First-principles data

## Ba₂ZnBi₂ in No. 72, -1.2% axial strain in the [010] direction
HSE06 results
longest distance from Ba to its first shell of neighbours: 3.722 Å
mean transverse strain: 0.277 %

## BaCaRu2O6 in Pmn21, at 5 GPa
r²SCAN results
longest distance from Ba to its first shell of neighbours: 2.999 Å
change in volume: -2.500 %

## Ba₂Lu₂O₅ in No. 46, (100) biaxial strain, ε = -0.75%
r²SCAN results
longest distance from Ba to its first shell of neighbours: 2.935 Å
strain normal to the (100) plane: 0.802 %

## CBTS (BaCu₂SnS₄) in No. 23, 1 GPa
HSE06 results
longest distance from Ba to its first shell of neighbours: 3.275 Å
change in volume: -3.450 %

## BaCu₂SiSe₄ in No. 23, +0.8% axial strain in the [100] direction
HSE06 results
longest distance from Ba to its first shell of neighbours: 3.400 Å
mean transverse strain: -0.381 %

## Ba₂Sc₂O₅ in No. 55, 2 GPa
HSE06 results
longest distance from Ba to its first shell of neighbours: 2.944 Å
change in volume: -1.777 %

## BaFePtP₂ in No. 22, -3% axial strain in the [110] direction
GGA-PBEsol results
longest distance from Ba to its first shell of neighbours: 4.448 Å
mean transverse strain: 0.285 %

## orthorhombic barium metasilicate, 1.5 GPa
r²SCAN results
longest distance from Ba to its first shell of neighbours: 3.039 Å
change in volume: -2.383 %

## Ba₃Au₄In₂ in No. 12, -0.8% axial strain in the [010] direction
r²SCAN results
longest distance from Ba to its first shell of neighbours: 4.001 Å
mean transverse strain: 0.392 %

## BaSrMg₂In₆ in No. 21
r²SCAN results
longest distance from Ba to its first shell of neighbours: 3.962 Å

## BaAu in No. 62
r²SCAN results
longest distance from Ba to its first shell of neighbours: 3.448 Å

## BaPbSn₂O₆ in No. 38, (001) biaxial strain, ε = +0.5%
r²SCAN results
longest distance from Ba to its first shell of neighbours: 3.107 Å
strain normal to the (001) plane: -0.398 %

## Ba₃Sn₅ in No. 63, (001) biaxial strain, ε = +2%
r²SCAN results
longest distance from Ba to its first shell of neighbours: 4.017 Å
strain normal to the (001) plane: -0.952 %

## BaNiPb₂ in No. 63, -1% axial strain in the [100] direction
r²SCAN results
longest distance from Ba to its first shell of neighbours: 3.892 Å
mean transverse strain: 0.254 %